Calculated properties

We ran HSE06 on a Si dangling bond (backed by two Si and one O) near the interface of SiO2 on Si(001) (model 3) (0.7 Å into the Si from interface 2, total charge +1, reaction: Si-H + H on an anion → bare Si + H2) (remark: one path at one site in one model; the H2 is bound to the site; this method missed its lab check) and found that its energy of the initial state relative to the neutral dangling bond alone, H2 in the gas and a hole at the valence edge of Si is -0.25 eV, its energy of the transition state relative to the neutral dangling bond alone, H2 in the gas and a hole at the valence edge of Si is -0.04 eV and its energy of the final state relative to the neutral dangling bond alone, H2 in the gas and a hole at the valence edge of Si is -0.09 eV.
When the reaction NH3(g) → NH2* + H* (dissociative adsorption; NH2 goes to the Ga atom and H to the N atom) at two bonded surface atoms (bare Ga and bare N) on adsorbate-free GaN(11-20) (in-plane supercell area 1.14 nm²) is calculated with transition-state theory on ωB97M-V//r²SCAN+rVV10 (remark: r2SCAN+rVV10 missed its lab check on barriers), the log10 of the rate of crossing the barrier in s⁻¹ (from the gas at 1 Torr, per free site, 700 °C) is 3.7, the log10 of the rate of crossing the barrier in s⁻¹ (from the gas at 1 Torr, per free site, 900 °C) is 3.6, the log10 of the rate of crossing the barrier in s⁻¹ (from the gas at 1 Torr, per free site, 1100 °C) is 3.5, the log10 of the rate constant of crossing the barrier in s⁻¹ (from the adsorbed state, 700 °C) is 6.3, the log10 of the rate constant of crossing the barrier in s⁻¹ (from the adsorbed state, 900 °C) is 7.5 and the log10 of the rate constant of crossing the barrier in s⁻¹ (from the adsorbed state, 1100 °C) is 8.4.
We ran r2SCAN on a Zn atom (bonded to 4 O; 3.04 Å from the defect) at interstitial H (charge -1; as H on metal; nearest metals In at 1.7 Å, Zn at 3.0 Å, Ga at 3.2 Å, Zn at 3.4 Å and Zn at 3.5 Å) in amorphous phase of InGaZnO<sub>4</sub> (270 K/ps quench) (remark: not checked against measurements; a learned potential made the glass; usually not the lowest form at this charge; without the cell's charged background, about 0.2 eV higher per unit of positive charge; with the core hole its sign may differ) and found that its initial-state Zn 1s binding-energy shift (relative to its element's mean in the defect-free film) is 0.08 eV and its initial-state Zn 1s binding-energy shift (relative to the same atom without the defect) is -0.05 eV.
When the reaction Si-O + HF → Si-F + H-O of one molecule with one Si-O bond in amorphous-phase MgSiO<sub>3</sub> (for a representative 1.7 Å bond between the Si under attack (bound to 4 O) and the leaving-group O (bound to 2 Si and 1 Mg, at 110° and 111° to the bond)) is calculated with PBE0-D3(BJ) on r²SCAN+rVV10 geometries (remark: barely checked against measurements; a learned potential made the glass; other bonds change too; probably about 0.2 eV too low, to judge by coupled cluster on molecules; the search is unsure in glasses with a metal), the transition-state energy (relative to the free gas and the empty glass) is 1.60 eV and the activation barrier (from the molecule's lowest state beside the bond) is 0.24 eV.
We ran r²SCAN+rVV10 on a Cl atom (in Cl2HMoO2; bonded to Mo; one of 2 alike) of reacted MoO2Cl2 (turned into Cl2HMoO2 (with H from the slab, on Si)) on H/Si(110) (1 ML, one H on each top Si) (at a coverage of 0.80/nm²) (remark: other products may be lower) and found that its bond length Cl-Mo is 2.29 Å and its height above the adsorbate-free surface's top heavy atom is 5.1 Å.
We ran harmonic transition-state theory on RPBE//rev-vdW-DF2 on the Ta(C<sub>2</sub>H<sub>5</sub>)(CH<sub>3</sub>)<sub>3</sub>Cl* + H* -> Ta(CH<sub>3</sub>)<sub>3</sub>Cl* + C<sub>2</sub>H<sub>6</sub>* step on the Al-terminated Al<sub>3</sub>Ta(110) slab (remark: a lower minimum lies just before the saddle; only an estimate, as no saddle converged) and found that its log10 of the forward rate constant in s⁻¹ (200 °C, per site at unit coverages) is 9.1, its log10 of the forward rate constant in s⁻¹ (300 °C, per site at unit coverages) is 9.9 and its log10 of the forward rate constant in s⁻¹ (400 °C, per site at unit coverages) is 10.5.
We ran HSE06 on self-trapped holes (a peroxide at charge +2) in amorphous In-Ga oxide (In:Ga = 1:1) (on atoms within a few Å of an O site at the top of the valence band, originally bonded to In at 2.04 Å, In at 2.10 Å, In at 2.11 Å, Fermi level at the conduction band minimum, against the perfect film) (remark: a learned potential made the glass; not checked against measurements, and a related check on crystals missed; a single hole may be bound too weakly; one site in one model) and found that its formation energy (charge +1) is 1.70 eV.
When the reaction O-H* + HfCl4 → O-HfCl3* + HCl at a full inhibitor layer of hexanethiol (bound by HexSH + OH* → C6H13S* + H2O; 4.2 per nm²) on a-HfO<sub>2</sub> with a surface OH coverage of 6.7 per nm² (at a gas pressure of 10 Pa, in a 1.19 nm² simulation cell) is calculated with transition-state theory on rev-vdW-DF2//r²SCAN+rVV10 (remark: not checked against measurements; from a constrained structure, not a true saddle; one patch of a glass that a learned potential made; the separated products may be too high; the true top may be higher; with estimated vibrations), the log10 of the net rate per site in s⁻¹, ignoring competing reactions (150 °C) is -8.8, the log10 of the net rate per site in s⁻¹, ignoring competing reactions (250 °C) is -7.4 and the log10 of the net rate per site in s⁻¹, ignoring competing reactions (350 °C) is -6.4.
When the gas-phase ion-pair formation e⁻ + SiMe2(OH)2 → SiMe(OH)2⁺ + CH3⁻ + e⁻ is calculated with r²SCAN-D4//ωB97X-D3(BJ) (remark: not checked against measurements), the thermochemical threshold energy at 0 K is 10.29 eV.
We ran transition-state theory on rev-vdW-DF2//r²SCAN+rVV10 on H2O adsorbed on a full inhibitor layer of ethanol (bound by EtOH → C2H5O* + ½ H2; 5.7 per nm²) on clean (0001) facet of Ru (at a gas pressure of 10 Pa, in a 1.57 nm² simulation cell) (remark: r2SCAN+rVV10 missed its lab check on layers' densities and losses; includes a rearrangement of the surface) and found that its log10 of the equilibrium fractional coverage by the intact molecule, ignoring reactions (250 °C) is -8.3.
When interstitial N in Zr (P63/mmc) (under 1 bar of N2, if no compound forms) is calculated with RPBE on rescaled r²SCAN geometries (remark: the same calculation in r2SCAN missed its lab check on heats of solution; beyond the dilute limit, so only a formal value), the log10 of the solubility in N atoms per host atom (100 °C) is 40.7, the log10 of the solubility in N atoms per host atom (400 °C) is 20.6 and the log10 of the solubility in N atoms per host atom (800 °C) is 11.4.
When the sublimation 2 Cu(O2CtBu)(s) → Cu2C10H18O4(g) (chain structure, space group P-1, 10 formula units per primitive cell) is calculated with r²SCAN+rVV10//rev-vdW-DF2 (remark: the same calculation in rev-vdW-DF2 missed its lab check on differences between like compounds), the static sublimation energy (no vibrations) is 173.8 kJ/mol and the sublimation enthalpy at 298 K (estimated as the static energy minus 2RT) is 168.8 kJ/mol.
When the Mn<sub>Si</sub> defect in 4H-SiC (4H structure, k site of the Si sublattice, defect charge +1, 2 unpaired spins, 1E20 defects/cm3, scattering by free electrons and holes omitted, mean over crystal directions) is calculated with r²SCAN + T-matrix and Boltzmann transport (remark: this method missed its lab check on dopants that give free carriers; the defect's scattering is probably a little low; leaves out scattering by the defect's spin or reorientation), the lattice thermal conductivity at 300 K (with only the defect's force-constant change) is 321 W/(m K).
When Pca2₁ HfO<sub>2</sub> with 3.12% Sr on cation sites, compensated by vacancies on 1.56% of O sites ((001) epitaxial film, +2% biaxial strain, alloy modeled by one Hf<sub>31</sub>SrO<sub>63</sub> SQS) is calculated with r2SCAN (remark: not checked against measurements), the theoretical band gap (counting any defect levels) is 4.11 eV.
When the S<sub>N</sub>–N<sub>i</sub> pair in wurtzite AlN (P6<sub>3</sub>mc) (charge state 0) is calculated with r2SCAN (remark: such values missed their lab check), the initial-state N 1s binding-energy shift from the perfect crystal (mean over 2 atoms 3.9 Å from the defect's centre) is -0.50 eV and the initial-state N 1s binding-energy shift from the perfect crystal (one atom 4.4 Å from the defect's centre) is 0.77 eV.
We ran r²SCAN-D4//ωB97X-D3(BJ) on the gas-phase electron-impact dissociative ionization La(OH)<sub>3</sub> + e⁻ → OH⁺ + La(OH)<sub>2</sub> + 2e⁻ (remark: not checked against measurements) and found that its thermochemical threshold energy at 0 K is 18.01 eV.
We ran HSE06 + Boltzmann transport with a constant mean free path on Hf<sub>3</sub>Nb<sub>2</sub>Ga<sub>3</sub> (P6<sub>3</sub>/mcm) (r2SCAN-relaxed structure) (remark: the same calculation in r2SCAN missed its lab check; a component's sign depends on the scattering that is assumed) and found that its ordinary weak-field Hall coefficient at 295 K (negative if electron-like) (field along a) is -7.98 ×10⁻¹⁰ m³/C, its ordinary weak-field Hall coefficient at 295 K (negative if electron-like) (field along c) is -8.18 ×10⁻¹⁰ m³/C and its ordinary weak-field Hall coefficient at 295 K (negative if electron-like) (averaged over directions) is -8.05 ×10⁻¹⁰ m³/C.
We ran r²SCAN+rVV10//rev-vdW-DF2 on the step in which adsorbed CH3C(CH)N and adsorbed O react to give adsorbed CH3C(C)N and adsorbed OH on Mo(321) (remark: the same calculation in rev-vdW-DF2 missed its lab check) and found that its activation barrier from the separately adsorbed reactants is 1.40 eV.
When As on Si's site in beta-Si3N4 (P63/m) (charge -2, spin 1/2, about C1 symmetry, nucleus: As with 2 N at 1.88 to 1.91 Å, part of the defect and with the most spin) is calculated with DD-PBE0 on HSE06 geometries (remark: this charge is never the stable one; the sign means little, as η is near 1), the quadrupole coupling eQVzz/h of ⁷⁵As is 176 MHz.
We ran r²SCAN-D4//ωB97X-D3(BJ) on the gas-phase dissociation Mo(vinyl)F5 → MoF5 + C2H3 (remark: not checked against measurements) and found that its bond dissociation energy at 0 K is 1.59 eV.
When monoclinic (P21/c) Hf<sub>0.5</sub>Zr<sub>0.5</sub>O<sub>2</sub> where Al and Sc occupy 3.12% and 3.12% of the cation sites and compensating vacancies occupy 1.56% of the O sites (fully relaxed, single Hf<sub>15</sub>Zr<sub>15</sub>AlScO<sub>63</sub> SQS) is calculated with r²SCAN+rVV10 (remark: not checked against measurements), the shortest edge of the pseudocubic cell is 5.113 Å, the middle edge of the pseudocubic cell is 5.188 Å and the longest edge of the pseudocubic cell is 5.262 Å.
When polar orthorhombic (Pca21) HfO2 with Ti on 6.25% of the cation sites (clamped to the polar phase's (001) plane at -2% biaxial strain, in its own lowest orientation, one quasi-random Hf30Ti2O64 cell) is calculated with HSE06 on r²SCAN+rVV10 geometries (remark: not checked against measurements), the theoretical band gap (counting any defect levels) is 4.69 eV.
We ran ωB97M-V//ωB97X-D3(BJ) on the gas-phase electron-impact dissociative ionization ZrClBr + e⁻ → Br⁺ + ZrCl + 2e⁻ (remark: not checked against measurements; a ground state's spin is unsure) and found that its thermochemical threshold energy at 0 K is 16.33 eV.
We ran BEEF-vdW on rescaled rev-vdW-DF2 geometries on subsurface H migration toward the (111) surface of Pt (7 H adatoms per cell (14.8 nm⁻²), the most weakly bound one resurfacing from its preferred site at most 2.15 Å deep to its preferred surface site while the rest remain adsorbed) (remark: not checked against measurements) and found that its overall barrier (without zero-point energy) is 0.22 eV.
When an O atom (bonded to 2 Ga and 2 Zn at 1.90 to 2.16 Å) in amorphous Ga-Zn oxide (Ga:Zn = 2:1) (defect-free, quenched sample 1) is calculated with r²SCAN with semicore states (remark: such values missed their lab check; a learned potential made the glass), the quadrupole coupling C_Q of ¹⁷O is 4.19 MHz.
When interstitial H in amorphous In-Ga oxide (In:Ga = 2:1) (180-atom sample no. 2) is calculated with r²SCAN + transition-state theory (remark: a learned potential made the glass; the activation energy is too high, to judge by measurements), the log10 of the defect's diffusivity in cm²/s (charge +1, at 100 °C) is -16.9, the log10 of the defect's diffusivity in cm²/s (charge +1, at 200 °C) is -13.7, the log10 of the defect's diffusivity in cm²/s (charge +1, at 300 °C) is -11.7 and the log10 of the defect's diffusivity in cm²/s (charge +1, at 400 °C) is -10.2.
When the Ti<sub>In</sub> defect in zinc blende InAs (charge state +1) is calculated with r²SCAN + T-matrix (remark: not checked against measurements; the defect's scattering is probably a little low; a weak resonance can come from the cell's size; the host's gap nearly or wholly closes in this functional), the resonant phonon-scattering frequency is 2.4 THz.
When an O atom (bonded to 4 In; 2.79 Å from the defect) at interstitial H (charge +1; as a hydroxyl; nearest metals In at 2.5 Å, In at 2.6 Å, In at 2.7 Å, In at 2.9 Å and In at 3.0 Å) in amorphous In-Zn oxide (In:Zn = 5:1) is calculated with r2SCAN (remark: such values missed their lab check; a learned potential made the glass; the sign means little, as η is near 1), the quadrupole coupling C_Q of ¹⁷O is 1.71 MHz and the field-gradient asymmetry η is 0.92.
We ran RPBE//r²SCAN+rVV10 on the reaction InCH3(g) → InCH3* (adsorption of a growth species) on H-covered InP(001)-2×2 (one H on each dimer, 1.39 nm² cell) (remark: not checked against measurements) and found that its adsorption energy (negative if bound) is -0.23 eV.
When a 3-layer stack of WSi2N4 in AbBcBbA BaAcAaB AbBcBbA stacking (anion positions in capital letters, lowest atomic plane first) is calculated with LDA (remark: not checked against measurements), the lattice constant (fixed at the lone layer's) is 2.885 Å, the electrostatic potential step (vacuum above minus below) is 0.0 mV and the out-of-plane 2D polarization (positive upward) is 0.000 pC/m.
When P-for-Se substitution in suspended single-layer GeSe with puckered (phosphorene-like) structure is calculated with r²SCAN+rVV10 (remark: such values missed their lab check), the transition level above valence band (0/-1) is 0.54 eV, the transition level below conduction band (0/-1) is 1.07 eV and the transition level relative to the vacuum level (0/-1) is -4.45 eV.
When the SiH<sub>3</sub>SiH<sub>2</sub>SiH<sub>2</sub>* ⟶ SiH<sub>3</sub>SiH<sub>2</sub>* + SiH<sub>2</sub>* dissociation on the mixed Ru/Si-terminated (110) facet of RuSi (CsCl type) is calculated with harmonic transition-state theory on RPBE//rev-vdW-DF2 (remark: an adsorbate has partly split; the barrier may be too low, as DFT didn't follow the whole path), the log10 of the forward rate constant in s⁻¹ (200 °C) is 4.2, the log10 of the forward rate constant in s⁻¹ (300 °C) is 5.8 and the log10 of the forward rate constant in s⁻¹ (400 °C) is 6.9.